* a shorted capacitor of wurtzite Ga0.67Sc0.33N (0001) between W-ended WN(0001) electrodes, 8 cation planes thick, ordered alloy with zigzag chains of the rarer cation, NiAs-type WN strained to fit the film, single domain, at the interface that the polarization points toward: r2SCAN+rVV10 (remark: not checked against measurements; an interface reacted; the film reconstructed here) N_contacts/A for Sc(film)–W(electrode) 14.1 per nm², minimum Sc(film)–W(electrode) interatomic distance d_min 2.95 angstrom, average contact length d_avg from scandium in the film to tungsten in the electrode 3.43 angstrom